{"formula": "NbRh", "sg": "P2/m", "xc": "r²SCAN", "a-axis length [Å]": 4.867, "lattice parameter b [Å]": 2.839, "cell parameter along the c axis [Å]": 7.023, "D_calc [g/cm³]": 10.37, "average distance from each atom to its closest neighbor [Å]": 2.740, "∠(a, c) of the conventional cell [°]": 104.2}
{"formula": "LaY2LuO6", "sg": "P3m1", "case": "-1.5% biaxial strain in the (0001) plane", "xc": "vdW-DF2", "remark": "doubtful: the cell isn't fully relaxed", "cell volume per atom [Å^3/atom]": 15}
{"formula": "CsAuAlF6", "sg": "C2", "xc": "SevenNet-0 (machine-learned potential)", "lowest optical-branch frequency at the BZ center (negative for an imaginary mode) [cm^-1]": -75.60}
{"formula": "K2YBiTe4", "sg": "P2/m", "xc": "GGA-PBEsol", "cell volume per atom [Å^3/atom]": 35}
{"formula": "Na2TlPS4", "sg": "I-42m", "xc": "GGA-PBEsol", "E_form [eV atom⁻¹]": -0.7}
{"formula": "V2MoIr", "sg": "P4/mmm", "xc": "MACE-MPA-0 (machine-learned potential)", "B0 [GPa]": 239}
{"formula": "TaPd", "sg": "Pmma", "xc": "HISS", "cell volume per atom [Å^3/atom]": 16}
{"formula": "In2PAs", "sg": "P21/m", "xc": "r²SCAN", "B0 [GPa]": 56}
{"formula": "As4Se3 (tetraarsenic triselenide)", "sg": "R-3m", "case": "under 4.5 GPa pressure", "xc": "rVV10", "remark": "without LO-TO splitting", "maximum zone-center phonon frequency (no LO-TO splitting) [cm^-1]": 260}
{"formula": "Nb2Ru", "sg": "P-3m1", "case": "under 4 GPa pressure", "xc": "LDA", "cell volume per atom [Å^3/atom]": 16}
{"formula": "CuGa3P2Te2", "sg": "P-4m2", "xc": "GGA-PBEsol", "E_form [eV atom⁻¹]": -0.3}
{"formula": "Li6Au2IBr3", "sg": "C2", "xc": "r²SCAN", "remark": "without LO-TO splitting", "maximum zone-center phonon frequency (no LO-TO splitting) [cm^-1]": 350}
{"formula": "Hg4Se3Te", "sg": "R3m", "case": "+2.4% biaxial strain in the (11-20) plane, other dimensions held", "xc": "HSE", "E_strained − E_unstrained [meV/atom]": 11.37, "mean in-plane normal stress in the tension-positive convention [GPa]": 2.352}
{"formula": "CsNa2Bi", "sg": "Pmmn", "case": "at 3 GPa", "xc": "HSE", "D_calc [g/cm³]": 5.321, "average distance from each atom to its closest neighbor [Å]": 3.397, "shortest bond length from Cs to its first coordination sphere [Å]": 3.400, "longest Cs–neighbour distance in the first coordination sphere [Å]": 5.548, "relative volume change [%]": -26.85}
{"formula": "Cd5Hg3S8", "sg": "P3m1", "xc": "HSE", "cell volume per atom [Å^3/atom]": 26}
{"formula": "Rb2SrCdCl6", "sg": "Fm-3m", "xc": "HSE", "computed energy gap [eV]": 5.6}